Calculated properties

According to HSE06, ScU3Cu8Si8 in I4mm ((001) in-plane biaxial strain of +4.5%) has a magnetic moment per atom of 0.32 Bohr magnetons per atom. According to TASK, La3FeO6 in Cmc21 has a magnetic moment per atom of 0.50 Bohr magnetons per atom. At the AM05 level, Mn2Fe3Ni5 in P4/mmm shows a magnetic moment per atom of 1.30 Bohr magnetons per atom. According to LAK, LuMn2Sn2 in I4/mmm (remark: not the ground state) has a magnetic moment per atom of 1.56 Bohr magnetons per atom. At the r2SCAN level, Mn2AuSnS4 in I-42m shows a magnetic moment per atom of 0.00 Bohr magnetons per atom. According to SCAN+rVV10, FeCo4Pd in P3m1 has a magnetic moment per atom of 1.72 Bohr magnetons per atom. According to PBEsol, U3ReO12 in Im-3m has a magnetic moment per atom of 0.05 Bohr magnetons per atom. According to HISS, Ni2AuZn in P4/mmm (under 7.5 GPa pressure) (remark: doubtful: the cell isn't fully relaxed) has a magnetic moment per atom of 0.50 Bohr magnetons per atom. At the EV93 level, MnFe3Ni8 in Fmmm (+3% shear strain between [001] and [010]) shows a magnetic moment per atom of 1.38 Bohr magnetons per atom. At the r2SCAN level, A-site-ordered BaNdMn2O6 shows a magnetic moment per atom of 1.00 Bohr magnetons per atom. At the AM05 level, CuS2O7 in P-1 (remark: doubtful: a missing or small moment may come from starting with too little spin, or none) shows a magnetic moment per atom of 0.00 Bohr magnetons per atom. At the N12 level, MnIr3Al2 in P-3m1 (spins parallel) shows a magnetic moment per atom of 0.67 Bohr magnetons per atom. At the PBEsol+SOC level, MnAg3 in I4/mmm (remark: not the ground state) shows a magnetic moment per atom of 1.07 Bohr magnetons per atom. At the r2SCAN level, Mn2Co4AlSn in R-3m shows a magnetic moment per atom of 1.18 Bohr magnetons per atom. According to r2SCAN, KLiMnO2 in C2/m (spins ferromagnetic) has a magnetic moment per atom of 1.00 Bohr magnetons per atom. At the PBEsol level, Sb4MnSe8 in R-3m (on the lattice of Ti4MnSe8) shows a magnetic moment per atom of 0.26 Bohr magnetons per atom.